First-principles data

Cu3Si (C2/m, No. 12) / GGA-PBEsol / electronic density of states near the Fermi level (within about 0.4 eV) 0.306 states/eV per atom
CoHfSi2(001) surface (Cmcm, No. 63), film thickness 7.8 Å / TASK / electronic density of states near the Fermi level (within about 0.2 eV) 0.436 states/eV per atom
AlPt6Zr (P4/mmm, No. 123), neutral Zr antisite on the Pt site (next to 4 Al and 8 Pt), 32-atom simulation cell, with respect to the elemental phases / GGA-PBEsol / formation enthalpy -1.15 eV
BiZnCu (F-43m, No. 216) / HSE / electronic density of states near the Fermi level (within about 0.4 eV) 0.258 states/eV per atom
pyrochlore-type In2Si2O7, substitutional Au on the Si site, 1 in every 8 substituted / DD-RSH-CAM / calculated maximum bandgap in the neighbourhood of the Fermi energy 3.699 eV / calculated ε(lowest unoccupied) − ε(highest occupied) 3.699 eV / total magnetization of the cell 1 μB / maximum atom-resolved spin moment 0.368 μB
AlMoSb, (100)-cut slab, ca. 9 Å thick / vdW-DF3-opt1 / electron work function 4.56 eV
In2AlSn3Ba6 (Cm, No. 8) / vdW-DF (remark: doubtful: it includes the strain energy of another functional's geometry) / formation energy from the elements -0.39 eV atom⁻¹
Ge4Si11C (Cm, No. 8), neutral missing Si atom (site 7 of 11), 32-atom supercell / GGA-PBEsol / electronic density of states near the Fermi level (within about 0.4 eV) 0.176 states/eV per atom
GaPt6Mg (P4/mmm, No. 123), substitutional Zn on the Pt site (next to 4 Mg and 8 Pt), 1 in every 24 substituted / HSE / electronic density of states near the Fermi level (within about 0.4 eV) 0.496 states/eV per atom
CoV3Mo2 (R-3m, No. 166) / r²SCAN / calculated band gap 0.00 eV
Pd9FeZr2 (P4/mmm, No. 123), neutral interstitial C, 24-atom supercell / GGA-PBEsol / spin polarization ratio near the Fermi energy -54.80 % / total magnetization of the cell 7.065 μB
FeSi2 (P4/mmm, No. 123), substitutional As on the Si site, 1 in every 16 substituted / HISS / spin polarization ratio near the Fermi energy -3.14 % / maximum atom-resolved spin moment 1.576 μB
AlIn4N3P2 (R3m, No. 160), substitutional C on the N site (next to 4 In), dopant: C, 16.7% / r²SCAN / electronic density of states near the Fermi level (within about 0.4 eV) 0.134 states/eV per atom
MnS2, 2D sheet / HSE / calculated maximum bandgap in the neighbourhood of the Fermi energy 0.800 eV / calculated ε(lowest unoccupied) − ε(highest occupied) 0.800 eV / maximum atom-resolved spin moment 3.441 μB
WNb2Si3C6 (P3m1, No. 156), neutral missing Si atom (site 1 of 3), 48-atom supercell / r²SCAN / mean radial displacement of the defect's first coordination shell (positive outward) 0.243 Å / maximum displacement of a host atom from its unrelaxed position 0.274 Å
NiRb2F4 (I4/mmm, No. 139), neutral missing Ni atom, 28-atom simulation cell, with respect to the elemental phases / N12 (remark: doubtful: it includes the strain energy of another functional's geometry) / formation enthalpy 2.54 eV
Ga3InPSb3 (R3m, No. 160), substitutional Sn on the Ga site, 1 in every 12 substituted / GGA-PBEsol / electronic density of states near the Fermi level (within about 0.4 eV) 0.167 states/eV per atom
AlAg3 (C2/c, No. 15) / HSEsol / calculated band gap 0.00 eV
Zr2Sc3N4(10-11) surface (R-3m, No. 166), film thickness 8.3 Å / HISS / electronic density of states near the Fermi level (within about 0.2 eV) 0.456 states/eV per atom
GeTe2(110) surface (I-42d, No. 122), film thickness 8.3 Å / PET-OMAD-S (machine-learned potential) / surface energy σ 0.24 J/m^2
Sc2YN3 (Cmcm, No. 63) / PET-MAD-S 1.6 (machine-learned potential) / formation energy from the elements -2.00 eV atom⁻¹
Fe8Co (I4/mmm) / SevenNet-0 (machine-learned potential) (remark: without LO-TO splitting) / maximum zone-center phonon frequency (no LO-TO splitting) 281 cm⁻¹
rhombohedral BiBaO3 / GGA-PBEsol / electronic density of states near the Fermi level (within about 0.4 eV) 0.073 states/eV per atom
V8Nb3Zr (P3m1, No. 156), substitutional Hf on the vanadium site (site 2 of 4), 1 in every 24 substituted / DFT-LDA (remark: doubtful: it includes the strain energy of another functional's geometry) / energy of substitution 0.73 eV
Pt5Fe(101) surface (P4/mmm, No. 123), film thickness 8.0 Å / r²SCAN (remark: doubtful: it includes the strain energy of another functional's geometry) / surface energy σ 1.94 J/m^2
ZrTiSe4 (C2/m), neutral Ti-on-Zr antisite, 36-atom cell, from the pure elements / rVV10 / formation enthalpy 0.68 eV
Bi2Au2NaK3 (Pm, No. 6) / HSE / calculated maximum bandgap in the neighbourhood of the Fermi energy 1.036 eV / calculated ε(lowest unoccupied) − ε(highest occupied) 1.036 eV
Pt3Co(100) surface (I4/mmm, No. 139), film thickness 5.7 Å / HSE (remark: doubtful: it includes the strain energy of another functional's geometry) / surface energy σ 1.86 J/m^2
2H-BaNiO3 (P63/mmc) / CAM-B3LYP / calculated maximum bandgap in the neighbourhood of the Fermi energy 6.206 eV / calculated ε(lowest unoccupied) − ε(highest occupied) 6.206 eV
Ru3Cr(100) surface (Imm2, No. 44), film thickness 6.7 Å / r2SCAN+rVV10 (remark: doubtful: the cells may be in different spin or electronic states, so their differences needn't come from the stated change) / electron work function 4.39 eV
MoTiSiC3 (P3m1, No. 156), substitutional N on the C site (site 1 of 6), 1 in every 18 substituted / PBEsol+DMFT / largest lasting magnetic moment of any d shell in the paramagnetic regime 0.128 μB / largest unscreened (instantaneous) d-shell local moment 1.747 μB
Ni3Co3Si4 (Pmm2, No. 25), substitutional Pd on the Ni site (next to 2 Co, 3 Ni and 6 Si), 1 in every 12 substituted / r2SCAN+rVV10 (remark: doubtful: it includes the strain energy of another functional's geometry) / energy of substitution 0.25 eV